formula & case & theory & nearest-neighbour distance d$_{NN}$ of Se (neighbour: Hf), charge 0 [Å] & off-centre displacement of the Se atom at charge 0 [Å] & nearest-neighbour distance d$_{NN}$ of Se (neighbour: Hf), charge -2 [Å] & off-centre displacement of the Se atom at charge -2 [Å] \\
\hline
monoclinic hafnium(IV) oxide & Se$_{O}$, on the 4e site with 3 Hf + 1 O neighbours at a mean 2.19 Å & r2SCAN & 2.44 & 0.82 & 2.42 & 1.16 \\